Relaxed structures from a DFT study of As on Ga's site next to Te on As's site in GaAs (F-43m)

They can include metastable forms and reference structures, such as a clean host or a free molecule. Learned potentials proposed many of the starting structures, and made any amorphous part.

A periodic cell (As220Ga219Te, net moment 1 μB), relaxed in r2SCAN:
440
Lattice="-8.5017 17.0035 14.1696 17.0035 -14.1696 8.5017 5.6678 22.6713 -5.6678" pbc="T T T"
As 7.188 21.125 -4.146
Ga 2.833 11.334 -2.833
Ga 5.667 14.168 -2.832
Ga 8.503 17.004 -2.833
Ga 5.647 19.8 -2.804
As 4.252 9.92 -1.417
As 7.086 12.752 -1.417
As 4.251 15.578 -1.408
As 9.919 15.586 -1.417
As 7.087 18.403 -1.397
As 4.251 21.254 -1.409
Ga 2.874 2.875 -0.02
Ga 5.698 5.698 0
Ga 2.837 8.501 0.002
Ga 8.515 8.515 0
Ga 5.669 11.335 0.001
Ga 11.341 11.34 0
Ga 2.833 14.162 0.005
Ga 8.503 14.168 0.001
Ga 14.167 14.175 -0.001
Ga 5.671 16.989 0.015
Ga 11.335 17.004 0.001
Ga 2.831 19.834 0.004
Ga 8.509 19.836 0.006
Ga 5.676 22.679 0.004
Ga 2.833 25.513 0.005
As 0.663 0.663 0.663
As 4.25 1.419 1.418
As 1.419 4.252 1.418
As 7.089 4.257 1.419
As 4.257 7.09 1.419
As 9.921 7.087 1.418
As 1.418 9.916 1.418
As 7.088 9.921 1.418
As 12.753 9.919 1.416
As 18.393 9.928 1.407
As 4.251 12.748 1.42
As 9.921 12.752 1.417
As 15.579 12.761 1.417
As 1.417 15.584 1.418
As 7.087 15.575 1.428
As 12.75 15.589 1.417
As 4.251 18.417 1.417
As 9.919 18.416 1.423
As 1.414 21.254 1.419
As 7.086 21.253 1.417
As 4.249 24.09 1.417
As 1.412 26.924 1.421
Ga 5.674 -2.834 2.843
Ga 8.5 0.002 2.838
Ga 5.671 2.832 2.831
Ga 11.332 2.832 2.836
Ga 2.832 5.671 2.832
Ga 8.505 5.669 2.837
Ga 14.163 5.663 2.836
Ga 0.002 8.5 2.838
Ga 5.671 8.504 2.836
Ga 11.337 8.502 2.835
Ga 16.991 8.498 2.832
Ga 2.835 11.331 2.837
Ga 8.504 11.336 2.835
Ga 14.169 11.336 2.833
Ga 19.802 11.365 2.811
Ga 0.001 14.166 2.834
Ga 5.668 14.161 2.841
Ga 11.336 14.169 2.834
Ga 16.991 14.184 2.836
Ga 2.836 17.001 2.833
Ga 8.503 16.999 2.838
Ga 14.164 17.009 2.834
Ga 0 19.836 2.836
Ga 5.669 19.836 2.832
Ga 11.335 19.838 2.837
Ga 2.833 22.672 2.833
Ga 8.503 22.673 2.832
Ga 5.668 25.508 2.831
Ga 2.833 28.341 2.835
Ga 2.874 -0.02 2.875
Ga -0.019 2.874 2.873
As 4.249 4.249 4.248
As 12.752 12.751 4.25
As -1.413 15.585 4.249
As 1.421 18.42 4.248
As 7.083 18.419 4.249
As 4.251 21.255 4.247
As 1.414 24.089 4.248
As 7.084 24.09 4.247
As 4.25 26.923 4.248
As 7.09 -4.255 4.253
As 4.295 -1.421 4.295
As 9.917 -1.417 4.253
As 15.582 -1.421 4.251
As 1.418 1.418 4.251
As 7.089 1.421 4.257
As 12.747 1.413 4.252
As 18.412 1.407 4.253
As 15.576 4.243 4.253
As 21.243 4.224 4.261
As -1.42 4.294 4.294
As 9.921 4.253 4.254
As 1.421 7.089 4.257
As 7.085 7.085 4.252
As 12.753 7.085 4.253
As 18.393 7.074 4.261
As -1.415 9.918 4.252
As 4.254 9.92 4.254
As 9.919 9.917 4.251
As 15.585 9.92 4.252
As 7.087 12.749 4.256
As 1.418 12.751 4.251
As 18.406 12.772 4.252
As 4.251 15.584 4.251
As 9.919 15.583 4.253
As 15.576 15.595 4.252
As 12.75 18.422 4.253
As 9.917 21.256 4.25
As 1.416 29.756 4.251
As 21.126 10.023 4.353
Ga 11.336 -5.667 5.669
Ga 8.504 -2.835 5.672
Ga 14.167 -2.837 5.671
Ga 5.697 0.001 5.698
Ga 11.333 -0.003 5.672
Ga 16.997 -0.008 5.672
Ga 2.832 2.831 5.671
Ga 8.504 2.836 5.671
Ga 14.162 2.827 5.672
Ga 19.827 2.813 5.681
Ga 0.001 5.696 5.697
Ga 5.666 5.664 5.665
Ga 11.337 5.667 5.671
Ga 16.983 5.657 5.681
Ga -2.834 8.504 5.669
Ga 2.837 8.503 5.671
Ga 8.502 8.5 5.669
Ga 14.169 8.501 5.67
Ga 19.802 8.48 5.696
Ga 0.002 11.334 5.669
Ga 5.67 11.334 5.672
Ga 11.335 11.334 5.668
Ga 17.005 11.336 5.668
Ga -2.827 14.167 5.666
Ga 2.834 14.168 5.668
Ga 8.502 14.168 5.67
Ga 14.168 14.167 5.666
Ga 0.007 17.002 5.662
Ga 5.667 17.002 5.667
Ga 11.335 17.001 5.668
Ga 2.836 19.838 5.665
Ga 8.5 19.837 5.664
Ga -0.001 22.672 5.666
Ga 5.667 22.672 5.662
Ga 2.831 25.507 5.663
Ga 8.501 25.506 5.664
Ga -0.002 28.341 5.668
Ga 5.668 28.34 5.664
Ga 2.838 31.17 5.667
Ga 0.012 33.989 5.658
As 15.587 -9.909 7.085
As 12.751 -7.083 7.085
As 18.423 -7.083 7.083
As 9.92 -4.251 7.087
As 15.586 -4.253 7.086
As 7.104 -1.419 7.106
As 12.752 -1.418 7.087
As 18.419 -1.421 7.087
As 4.256 1.42 7.089
As 9.92 1.417 7.089
As 15.584 1.414 7.087
As 12.751 4.25 7.089
As 18.416 4.247 7.088
As 1.42 4.256 7.089
As 7.085 4.252 7.086
As -1.419 7.104 7.104
As 4.253 7.084 7.085
As 9.919 7.085 7.086
As 15.578 7.085 7.095
As 1.42 9.921 7.087
As 7.086 9.917 7.087
As 12.751 9.919 7.085
As 18.405 9.919 7.103
As -1.413 12.752 7.085
As 4.252 12.753 7.085
As 9.918 12.751 7.085
As 15.585 12.752 7.084
As 1.418 15.586 7.084
As 7.084 15.586 7.084
As 12.75 15.581 7.082
As -1.407 18.423 7.074
As 4.25 18.42 7.082
As 9.916 18.419 7.081
As 15.585 18.42 7.084
As 1.419 21.256 7.079
As 7.081 21.253 7.08
As 12.751 21.254 7.082
As -1.417 24.09 7.083
As 4.247 24.089 7.076
As 9.916 24.088 7.081
As 1.416 26.924 7.082
As 7.083 26.923 7.079
As -1.417 29.758 7.084
As 4.253 29.755 7.083
As 1.425 32.585 7.086
As -1.408 35.398 7.075
Ga 17.013 -8.497 8.51
Ga 14.17 -5.67 8.504
Ga 11.337 -2.835 8.505
Ga 17.003 -2.838 8.504
Ga 8.514 0 8.516
Ga 14.169 -0.003 8.505
Ga 5.67 2.836 8.505
Ga 11.335 2.832 8.506
Ga 17.001 2.83 8.506
Ga 2.836 5.669 8.505
Ga 8.502 5.667 8.503
Ga 14.164 5.665 8.509
Ga 0.002 8.514 8.513
Ga 5.669 8.5 8.503
Ga 11.335 8.501 8.503
Ga 16.99 8.504 8.517
Ga -2.83 11.335 8.501
Ga 2.836 11.337 8.502
Ga 8.501 11.334 8.503
Ga 14.167 11.336 8.502
Ga 0.003 14.169 8.503
Ga 5.667 14.17 8.501
Ga 11.334 14.168 8.501
Ga 17.003 14.168 8.5
Ga -2.818 17.006 8.489
Ga 2.834 17.004 8.5
Ga 8.499 17.004 8.499
Ga 14.17 16.995 8.495
Ga 0.004 19.839 8.497
Ga 5.665 19.837 8.499
Ga 11.334 19.834 8.495
Ga -2.833 22.674 8.501
Ga 2.833 22.673 8.497
Ga 8.497 22.67 8.494
Ga 0 25.507 8.5
Ga 5.66 25.507 8.491
Ga -2.834 28.342 8.501
Ga 2.832 28.341 8.498
Ga 0.001 31.174 8.501
Ga -2.837 33.995 8.5
As 15.586 -7.084 9.921
As 12.753 -4.252 9.919
As 9.927 -1.418 9.928
As 15.587 -1.419 9.919
As 7.087 1.418 9.922
As 12.754 1.416 9.921
As 4.253 4.253 9.921
As 9.918 4.251 9.921
As 15.585 4.25 9.921
As 1.418 7.088 9.919
As 7.086 7.085 9.92
As 12.749 7.085 9.923
As -1.416 9.927 9.926
As 4.252 9.919 9.917
As 9.918 9.919 9.919
As 15.575 9.922 9.928
As -4.248 12.752 9.916
As 1.419 12.753 9.919
As 7.083 12.753 9.916
As 12.751 12.753 9.918
As -1.414 15.586 9.916
As 4.25 15.587 9.917
As 9.915 15.586 9.914
As 15.586 15.584 9.916
As -4.231 18.422 9.904
As 1.416 18.421 9.916
As 7.081 18.42 9.916
As 12.748 18.409 9.906
As -1.411 21.257 9.913
As 4.247 21.254 9.914
As 9.913 21.25 9.91
As -4.249 24.096 9.913
As 1.418 24.091 9.914
As 7.071 24.086 9.904
As -1.416 26.926 9.916
As 4.248 26.924 9.913
As -4.252 29.756 9.919
As 1.417 29.758 9.917
As -1.417 32.589 9.92
As 4.261 32.581 9.92
As 1.436 35.409 9.92
Ga 14.17 -8.497 11.344
Ga 11.333 -5.666 11.336
Ga 8.502 -2.835 11.337
Ga 14.171 -2.837 11.336
Ga 5.667 0 11.334
Ga 11.342 -0.001 11.342
Ga 8.502 2.834 11.338
Ga 14.17 2.832 11.338
Ga 5.669 5.669 11.337
Ga 11.333 5.667 11.339
Ga 2.835 8.504 11.335
Ga 8.502 8.502 11.336
Ga 14.163 8.502 11.342
Ga 0.002 11.341 11.34
Ga 5.666 11.337 11.333
Ga 11.334 11.336 11.336
Ga 16.999 11.338 11.338
Ga -2.83 14.169 11.334
Ga 2.833 14.171 11.336
Ga 8.499 14.171 11.332
Ga 14.168 14.168 11.334
Ga -5.639 16.983 11.302
Ga -0.001 17.005 11.335
Ga 5.665 17.004 11.335
Ga 11.333 16.999 11.331
Ga 17.005 16.998 11.331
Ga -2.828 19.847 11.335
Ga 2.83 19.838 11.333
Ga 8.497 19.835 11.332
Ga 14.172 19.817 11.315
Ga -5.659 22.678 11.335
Ga 0.003 22.675 11.333
Ga 5.661 22.67 11.331
Ga 11.332 22.669 11.318
Ga -2.831 25.51 11.334
Ga 2.834 25.508 11.332
Ga 8.481 25.508 11.314
Ga 0.001 28.341 11.335
Ga 5.663 28.342 11.329
Ga 2.834 31.173 11.335
As -6.983 18.527 12.623
As 7.084 9.923 12.749
As 9.917 12.758 12.747
As 7.08 15.585 12.75
As 12.75 15.586 12.749
As 9.912 18.414 12.747
As 15.587 18.413 12.745
As 12.737 21.224 12.721
As -4.207 21.3 12.748
As 7.076 21.25 12.747
As -1.397 24.11 12.749
As 4.247 24.088 12.749
As 9.887 24.074 12.721
As 7.076 26.923 12.745
As 12.748 -7.08 12.754
As 12.758 -1.419 12.755
As 9.921 1.417 12.753
As 7.085 4.252 12.754
As 12.753 4.252 12.753
As 4.251 7.088 12.751
As 9.918 7.086 12.754
As 15.585 7.086 12.752
As 1.418 9.92 12.752
As 12.748 9.921 12.756
As -1.415 12.755 12.755
As 4.249 12.753 12.751
As 15.583 12.755 12.754
As -4.243 15.588 12.753
As 1.415 15.588 12.752
As -1.416 18.423 12.751
As 4.246 18.42 12.75
As 1.416 21.256 12.751
As 1.425 26.931 12.75
As 4.253 29.76 12.751
Ga -5.639 14.134 14.149
Ga 14.212 22.592 14.09
Ga 11.255 25.548 14.09
Ga 11.338 -2.838 14.166
Ga 8.503 -0.003 14.164
Ga 5.664 2.834 14.164
Ga 11.338 2.833 14.17
Ga 2.831 5.669 14.162
Ga 8.501 5.67 14.17
Ga 14.17 5.669 14.169
Ga 0.005 8.497 14.168
Ga 5.666 8.508 14.165
Ga 11.333 8.504 14.172
Ga -2.819 11.325 14.173
Ga 2.833 11.337 14.17
Ga 8.499 11.343 14.163
Ga 14.168 11.337 14.171
Ga -0.001 14.172 14.173
Ga 5.664 14.169 14.169
Ga 11.334 14.17 14.167
Ga -2.829 17.013 14.178
Ga 2.829 17.004 14.17
Ga 8.496 16.998 14.168
Ga 14.17 16.999 14.165
Ga -0.001 19.841 14.17
Ga 5.66 19.834 14.169
Ga 11.332 19.82 14.167
Ga 2.831 22.672 14.169
Ga 8.484 22.668 14.167
Ga 5.662 25.506 14.165
Ga 8.482 28.351 14.159
As 12.753 -4.25 15.587
As 9.919 -1.422 15.579
As 7.083 1.416 15.578
As 12.762 1.418 15.58
As 4.245 4.251 15.577
As 9.92 4.253 15.586
As 1.42 7.083 15.584
As 7.085 7.095 15.579
As 12.753 7.086 15.586
As 4.25 9.922 15.585
As 9.918 9.932 15.578
As 1.415 12.752 15.586
As 7.082 12.754 15.585
As 12.752 12.758 15.585
As -1.417 15.587 15.59
As 4.244 15.583 15.585
As 9.915 15.585 15.585
As 1.414 18.421 15.587
As 7.07 18.408 15.584
As 12.749 18.412 15.585
As 9.886 21.223 15.572
As 4.246 21.253 15.586
As 7.075 24.086 15.585
Te 12.849 24.186 15.685
Ga 11.348 -0.008 16.985
Ga 8.499 2.832 16.992
Ga 5.658 5.68 16.984
Ga 11.337 5.67 17.006
Ga 2.834 8.504 17.001
Ga 8.503 8.519 16.991
Ga 0.003 11.333 17.005
Ga 5.666 11.338 17.004
Ga 11.336 11.341 17.001
Ga 2.829 14.168 17.005
Ga 8.499 14.168 17.004
Ga 5.657 16.995 17.006
Ga 11.331 16.997 17.005
Ga 8.479 19.816 17.007
Ga 11.254 22.59 17.048
As 9.928 1.409 18.395
As 7.075 4.261 18.394
As 4.249 7.088 18.417
As 9.92 7.106 18.404
As 1.42 9.919 18.421
As 7.084 9.923 18.418
As 4.249 12.754 18.42
As 9.918 12.754 18.42
Ga 8.48 5.698 19.801
Ga 5.666 8.506 19.836
Ga 8.502 11.336 19.838
